Calculated properties

r2SCAN run on calcium palladium indium boride Ca₂Pd₆InB in C2/m finished: enthalpy of formation = -0.6 eV atom⁻¹
r2SCAN shifted to the HSE06 gap run on rubidium lead beryllium fluoride Rb₂PbBe₂F₈ in R-3m finished: n(E ⊥ c) at 589 nm = 1.54, c-axis refractive index at 589 nm = 1.55
r2SCAN + SOC run on Al₂Si₂O₅(OH)₄ in Cc finished: valence-band spin splitting Δv = 1 meV, spin-orbit-induced spin splitting in the conduction band = 0.00 meV
r2SCAN run on FeNiPt2 in P4/mmm finished: reflectance trough wavelength = 640 nm, reflectivity at the dip = 63 %